Computed values

crystal  system  theory  remark  decadic logarithm of the barrier-crossing frequency per vacant site in s⁻¹ from the gas at 1 Torr and 25 °C  decadic logarithm of the barrier-crossing frequency per vacant site in s⁻¹ from the gas at 1 Torr and 250 °C  decadic logarithm of the barrier-crossing frequency per vacant site in s⁻¹ from the gas at 1 Torr and 600 °C  log base 10 of the per-second reaction rate constant of the adsorbed species at 25 °C  log base 10 of the per-second reaction rate constant of the adsorbed species at 250 °C  log base 10 of the per-second reaction rate constant of the adsorbed species at 600 °C
α-quartz SiO2(10-10) with 7.6 vicinal silanols per 100 Å²  etch step (*O)3SiF + HCl(g) → (*O)2SiClF + *OH (HCl breaking the Si-O back bond), 1.31 nm² cell  transition-state theory on HSE06-D3(BJ)//r²SCAN+rVV10 with a ωB97M-V cluster correction  r2SCAN+rVV10 missed its lab check on barriers  -27.7  -15.0  -8.2  -25.5  -9.5  -1.0